{"compound": "InB4P4Sb", "space_group": "Imm2", "method": "HSE06", "remark": "doubtful: it includes the strain energy of another functional's geometry", "formation energy per atom [eV per atom]": -0.02}
{"compound": "PtCu5", "space_group": "P2/m", "method": "PBEsol", "formation energy per atom [eV per atom]": -0.07}
{"compound": "Ti2Mo2AgCu5", "space_group": "P4mm", "method": "PET-OMat-S (machine-learned potential)", "formation energy per atom [eV per atom]": 0.08}
{"compound": "Sr2Pd2TeSeO12", "space_group": "C2", "method": "LDA", "remark": "doubtful: it includes the strain energy of another functional's geometry", "formation energy per atom [eV per atom]": -1.66}
{"compound": "Ir2VAl", "space_group": "Fm-3m", "method": "PBEsol", "formation energy per atom [eV per atom]": -0.54}
{"compound": "TaTiWMo5", "space_group": "I4mm", "method": "PBEsol", "formation energy per atom [eV per atom]": -0.14}
{"compound": "Mn2Cd5Ga", "space_group": "Pbam", "method": "PBEsol", "formation energy per atom [eV per atom]": 0.17}
{"compound": "AgInSe2", "space_group": "P4_2/m", "method": "HSE06", "formation energy per atom [eV per atom]": -0.49, "measured": "AgInSe2 (I-42d): formation enthalpy = -241.8 kJ/mol"}
{"compound": "ZrSnSe4", "space_group": "Imm2", "method": "MS0", "remark": "doubtful: it includes the strain energy of another functional's geometry", "formation energy per atom [eV per atom]": -0.85}
{"compound": "MoPtPdCu", "space_group": "F-43m", "method": "PET-OMat-S (machine-learned potential)", "formation energy per atom [eV per atom]": 0.04}
{"compound": "ScIn2Se4", "space_group": "Imma", "method": "r2SCAN", "formation energy per atom [eV per atom]": -1.06}
{"compound": "InB6N4P3", "space_group": "Imm2", "method": "r2SCAN", "formation energy per atom [eV per atom]": -0.27}